| Compound | Space group | System | Method | Remark | Energy cost of the most favourable interchange of two atoms of different species [eV] |
|---|---|---|---|---|---|
| lanthanum oxytelluride (La2O2Te) | I4/mmm, No. 139 | - | DFT-r2SCAN | another defect is cheaper | 12.95 |
| AlBiCdTe | R3m, No. 160 | - | DFT-r2SCAN | - | 0.43 |
| Ca2Rh3 | Cmce | - | DFT-r2SCAN | another defect is cheaper | 2.31 |
| CaGe4NaRh4 | P4/mmm, No. 123 | - | DFT-r2SCAN | - | -0.09 |
| FeGeMn4 | Cmmm, No. 65 | - | DFT-r2SCAN | - | 0.13 |
| chalcopyrite magnesium silicon phosphide | - | - | DFT-HSE06 | - | 2.16 |
| B2 YZn | Pm-3m, No. 221 | - | DFT-r2SCAN | another defect is cheaper | 3.00 |
| Fe3Ni3P2 | C2, No. 5 | - | DFT-r2SCAN | - | 0.04 |
| Ba2GeSb2 | P21/c, No. 14 | elements: metals | r²SCAN+rVV10 | - | 1.14 |
| Co2PdPt3 | P4/mmm, No. 123 | - | DFT-r2SCAN | - | 0.24 |
| BaCu2GeS4 | P3121, No. 152 | - | r²SCAN+rVV10 | another defect is cheaper | 2.53 |
| BiS3Sc | R3c, No. 161 | - | r²SCAN+rVV10 | - | 0.52 |